Within B2GP-PLYP-D3(BJ)//ωB97X-D3(BJ), gaseous Cd(OH) (name: hydroxocadmium) (remark: not checked against measurements) is found to have a vertical ionization potential of 8.40 eV, an adiabatic ionisation potential (AIP) of 8.36 eV, a vertical electron affinity (VEA) of 1.62 eV, an AEA of 1.76 eV and an anion vertical electron detachment energy (VEDE) of 1.89 eV. Within ωB97M-V//ωB97X-D3(BJ), gaseous AlH2(NEtMe) (name: (ethylmethylamido)dihydridoaluminium) is found to have a vertical ionization potential of 8.45 eV. gaseous Se(NEtMe)(OH) (name: (ethylmethylamido)(hydroxo)selenium) was studied in B2GP-PLYP-D3(BJ)//ωB97X-D3(BJ) (remark: not checked against measurements), where its vertical ionization potential equals 8.51 eV, its AEA equals 0.29 eV and its anion vertical electron detachment energy (VEDE) equals 1.83 eV. gaseous TeOCl (name: chlorooxotellurium) was studied in CCSD(T)//ωB97X-D3(BJ) (remark: not checked against measurements), where its vertical ionization potential equals 9.00 eV, its adiabatic ionisation potential (AIP) equals 9.00 eV and its vertical electron affinity (VEA) equals 1.98 eV. gaseous Hf(NMe2)2(OH) (name: bis(dimethylamido)(hydroxo)hafnium) was studied in r²SCAN-D4//ωB97X-D3(BJ) (remark: not checked against measurements), where its vertical ionization potential equals 5.87 eV, its adiabatic ionisation potential (AIP) equals 5.59 eV, its vertical electron affinity (VEA) equals 0.05 eV, its AEA equals 0.18 eV and its anion vertical electron detachment energy (VEDE) equals 0.43 eV. gaseous Se(SMe)2 (name: bis(methanethiolato)selenium) was studied in CCSD(T)//ωB97X-D3(BJ) (remark: not checked against measurements), where its vertical ionization potential equals 8.63 eV, its adiabatic ionisation potential (AIP) equals 8.09 eV, its AEA equals 0.79 eV and its anion vertical electron detachment energy (VEDE) equals 1.94 eV. gaseous MgH2 (name: magnesium dihydride) was studied in r²SCAN-D4//ωB97X-D3(BJ) (remark: not checked against measurements), where its vertical ionization potential equals 9.45 eV and its AIE (cation is a loosely bound fragment complex) equals 7.29 eV. Within ωB97M-V//ωB97X-D3(BJ), gaseous AsH2(NMe2) (name: (dimethylamino)arsine) (remark: not checked against measurements) is found to have a vertical ionization potential of 8.55 eV and an adiabatic ionisation potential (AIP) of 7.76 eV.